Task: estimate the r²SCAN on HSE06 geometries result for C_O–Nb_Zr in m-zirconium(IV) oxide (charge 0, spin 1/2, on the O site with 4 Zr at a mean 2.21 Å, about C1 symmetry, nucleus: Zr with 6 O at 2.04 to 2.29 Å and 1 C at 2.38 Å, 2.38 Å from the atom with the most spin) (remark: hardly checked against measurements for such a metal; this charge is never the stable one; the isotropic part is numerically unsure by about 3 MHz; the isotropic part lacks core polarization; in a test radical the isotropic part was over 25% off the all-electron value).
Answer: isotropic ⁹¹Zr hyperfine coupling a -48.3 MHz

Q: What does r²SCAN on HSE06 geometries give for Al on Hf's site next to Y on Zr's site in HfZrO4 (space group Pc) (polar orthorhombic phase, Hf and Zr in alternate (001) planes, charge -1, spin 1/2, about C1 symmetry, nucleus: Zr with 7 O at 2.00 to 2.31 Å, 3.2 Å from the atom with the most spin) (remark: this charge is never the stable one; the isotropic part is numerically unsure by about 3 MHz; the isotropic part lacks core polarization; in a test radical the isotropic part was over 25% off the all-electron value)?
A: The isotropic ⁹¹Zr hyperfine coupling a is 1.52 MHz.